Simulation summary

| Crystal | Space group | Case | Method | Result |
|---|---|---|---|---|
| CoPt2Al5 | I4/mmm | - | DFT-PBEsol | D(E) averaged from about 0.2 eV below to about 0.2 eV above EF 0.376 states/eV per atom |
| BaZrN2 | R-3m | - | DFT-r2SCAN | D(E) averaged from about 0.2 eV below to about 0.2 eV above EF 0.079 states/eV per atom; shear modulus (VRH average) 94.05 GPa; Young's modulus (Voigt–Reuss–Hill average) 232.9 GPa; C11 276.9 GPa; C12 80.58 GPa; C13 67.45 GPa |
| Fe7Ge | Fm-3m | on the lattice of Ni7Ge | DFT-PBEsol | D(E) averaged from about 0.2 eV below to about 0.2 eV above EF 1.450 states/eV per atom; spin polarization ratio near the Fermi energy 7.51 %; max. atomic spin moment ms 1.997 μ_B |
| InGaPSb | Pmmm | on the lattice of InGaAsSb | DFT-HSE06 | D(E) averaged from about 0.2 eV below to about 0.2 eV above EF 0.405 states/eV per atom; ⟨vF⟩ 8.409 10⁵ m/s |
| SnMoSe4 | Cm | at 2 GPa | r²SCAN+rVV10 | D(E) averaged from about 0.2 eV below to about 0.2 eV above EF 0.387 states/eV per atom |
| Heusler FeCo2Ga | - | at 1.5 GPa | BEEF-vdW | D(E) averaged from about 0.2 eV below to about 0.2 eV above EF 0.278 states/eV per atom; ⟨vF⟩ 6.101 10⁵ m/s; spin polarization ratio near the Fermi energy 53.27 %; max. atomic spin moment ms 2.770 μ_B |
| Li8Si | I4/mmm | - | DFT-HSE06 | D(E) averaged from about 0.2 eV below to about 0.2 eV above EF 0.241 states/eV per atom |
| MgGdPd4In2 | R-3m | - | DFT-PBEsol | D(E) averaged from about 0.2 eV below to about 0.2 eV above EF 0.385 states/eV per atom; spin polarization ratio near the Fermi energy -0.93 %; max. atomic spin moment ms 6.806 μ_B |
| MgZnSnAl2 | I4mm | - | DFT-r2SCAN | D(E) averaged from about 0.2 eV below to about 0.2 eV above EF 0.328 states/eV per atom |
| Co2Pt | Cm | - | DFT-r2SCAN | D(E) averaged from about 0.2 eV below to about 0.2 eV above EF 0.773 states/eV per atom; spin polarization ratio near the Fermi energy -64.51 %; max. atomic spin moment ms 2.010 μ_B |
| Zr3In2Ga | P4/mmm | -2.25% uniaxial strain along [100] | optB86b-vdW | D(E) averaged from about 0.2 eV below to about 0.2 eV above EF 0.758 states/eV per atom |
| PrNiSi | P4/nmm | - | HISS | D(E) averaged from about 0.2 eV below to about 0.2 eV above EF 0.525 states/eV per atom; spin polarization ratio near the Fermi energy 15.80 %; max. atomic spin moment ms 2.044 μ_B |